DFT results

Calculations on the (100) orthorhombic GdNiO3 surface (8.2-Å-thick slab) with hybrid DFT (HSE06) (remark: doubtful: it includes the strain energy of another functional's geometry) yield a specific surface energy of 1.19 J/m2.
With DFT-PBEsol, we obtain for the (100) MgAg2TiSe4 surface (I-4, No. 82) (11.8-Å-thick slab) a specific surface energy of 0.25 J/m2.